Within PBE0-D3(BJ) on r2SCAN+rVV10 geometries, the reaction Ta-N + HF → Ta-F + H-N of one molecule with one Ta-N bond in Ta₃N₅ glass (at one 2.07 Å bond picked as typical, with the attacked Ta bonded to 5 N, and the leaving N to 3 Ta at angles of 103° and 121° to the bond) (remark: the same calculation in r2SCAN+rVV10 missed its lab check on reaction energies; a learned potential made the glass; other bonds change too; the search is unsure in glasses with a metal; the molecule splits at another bond first; the attacked bond doesn't fully break) is found to have a product-state energy with the free molecule plus empty glass as the zero of energy (negative = more stable) of -0.49 eV.
Within rev-vdW-DF2//r2SCAN+rVV10, the reaction O-H* + Hf(MeCp)2Me(OMe) → O-Hf(MeCp)2(OMe)* + CH4 (Hf(MeCp)2Me(OMe) = methoxo(methyl)bis(methylcyclopentadienyl)hafnium) at a full inhibitor layer of acetylacetone (enol) (bound by Hacac + OH* → C5H7O2* + H2O; 3.3 per nm²), less one molecule per cell, on amorphous HfO₂ with 6.7×10¹⁴ OH/cm² (1.19 nm² cell) (remark: not checked against measurements; one patch of a glass that a learned potential made) is found to have a ΔE_rxn (separated reactants → adsorbed products) of -0.84 eV.
Within optB88-vdW//rev-vdW-DF2, the loss of one I atom from adsorbed RhI₂ to the Rh(111) surface, leaving RhI* and I* (remark: this method puts whole depositions too far uphill) is found to have a reaction energy with each species adsorbed separately of 0.26 eV.
Within optB88-vdW//rev-vdW-DF2, the reaction Si3H8* → SiH3SiH2* + SiH3* on Si-terminated C54-TiSi2(111) precovered with 10.3 Cl per nm² (1.36 nm² cell) (remark: not checked against measurements; the surface itself rearranges; the layer rearranges into a lower form than its reference; an adsorbed state may be short-lived; it may split as it lands; the layer rearranges into a higher form than its reference, and a lower one may exist; the layer has a lower arrangement that the search missed; may include a further rebuilding of the surface) is found to have a reaction energy with each species adsorbed separately of 0.25 eV.
The reaction O-[C3H9Si]* + Ru(EtCp)2 → O-Ru(EtCp)* + [C3H9Si]EtCp (Ru(EtCp)2 = bis(ethylcyclopentadienyl)ruthenium) at a full inhibitor layer of hexamethyldisilazane (bound by SiMe3(NHSiMe3) + H* → SiC3H9* + SiC3H11N; 2.8 per nm²), less one molecule per cell, on amorphous SiO₂ with 4.1×10¹⁴ OH/cm² (1.45 nm² cell) was studied in rev-vdW-DF2//r2SCAN+rVV10 (remark: not checked against measurements; one patch of a glass that a learned potential made; the slab has a lower form), where its ΔE_rxn (separated reactants → adsorbed products) equals 2.79 eV.
Within r2SCAN+rVV10, the reaction [C2H3O2]* + Ru(tmm)(CO)3 → [C2H3O2]Ru(tmm)(CO)2* + CO (Ru(tmm)(CO)3 = tricarbonyl(trimethylenemethane)ruthenium) at a full inhibitor layer of acetic acid (bound by AcOH + OH* → C2H3O2* + H2O; 3.4 per nm²) on amorphous WO₃ slab with a surface OH density of 4.1 per nm², modeling the native oxide on tungsten (1.46 nm² cell) (remark: not checked against measurements; one patch of a glass that a learned potential made) is found to have a ΔE_rxn (separated reactants → adsorbed products) of 0.78 eV and a ΔE_rxn (separated reactants → separated products) of 0.93 eV.
Within ωB97M-V//r2SCAN+rVV10 with a CCSD(T) cluster correction, the etch step (*O)2(*SiH)SiH + H(g) → (*O)2SiH2 + *SiH• (H• breaking the Si-Si dimer bond; O inserted in two of its back bonds) on Si(100)-(2×1), with one H on each dimer atom (1.18 nm² cell) (remark: not checked against measurements) is found to have a product energy with respect to the separated reactants of -1.48 eV.
Within optB88-vdW//rev-vdW-DF2, the reaction CHCHCHCHC* + O* → CHCCHCHC* + OH* on the Ni(111) surface (remark: not checked against measurements) is found to have a reaction energy with each species adsorbed separately of -0.05 eV.